DFT results

compound  space group  system  experiment  method  result
(001) orthorhombic CuCo<sub>2</sub>Y<sub>2</sub> surface  Immm  terminated by Y over Co<sub>2</sub>Cu  -  r²SCAN  γ<sub>surf</sub> 1.15 J/m2
orthorhombic ZrSrF<sub>6</sub>  Cmme  hydrogen interstitial defect  -  r2SCAN with HSE06 band edges  (-/+) level relative to the valence band maximum 6.17 eV; (-/+) level's depth below the conduction band minimum 2.55 eV
orthorhombic MgCa<sub>4</sub>N  Cmcm  -  -  r2SCAN+rVV10  net moment μ<sub>net</sub> of the free-standing layer 0.14 μB per formula unit; layer thickness d (between outermost atomic centres) 6.84 angstrom; layer-to-layer distance in the crystal 9.29 angstrom; min. interlayer contact length 3.62 angstrom
(100) orthorhombic CaLiSb surface  Pnma  terminated by Ca over Li  -  r²SCAN  γ<sub>surf</sub> 0.77 J/m2
La2W2O9  P-1  interstitial H  -  r2SCAN with HSE06 band edges  (0/+) level relative to the valence band maximum 3.66 eV; (0/+) level's depth below the conduction band minimum 0.83 eV
AlN  -  -  cohesive energy 5.8 eV per atom (wurtzite), density 3.28 g/cm³ (substrate ceramic)  r²SCAN  distance to the convex hull 0.0 meV/atom; E<sub>coh</sub> 5.82 eV atom⁻¹; mass density 3.27 g/cm^3
(10-11) rhombohedral ZrSrP<sub>2</sub> surface  R-3m  terminated by a half layer of Sr over P  -  r²SCAN  Δz of surface Sr (positive away from the slab center) 0.04 angstrom
(10-1) monoclinic C<sub>2</sub>H<sub>10</sub>F<sub>10</sub>N<sub>2</sub>Np<sub>2</sub> surface  C2/c  terminated by F (out of H<sub>2</sub>F) over F, 2 H (out of H<sub>2</sub>F) and F  -  r2SCAN+rVV10  isotropic surface stress f (tensile positive) 0.9 N/m